Simulation summary

monoclinic IrInO₄ (space group P2/c, monoclinic), neutral iridium vacancy (V_Ir), pure-element reservoirs, 24-atom supercell; vdW-DF2 (remark: doubtful: it includes the strain energy of another functional's geometry); defect formation energy: 5.9 eV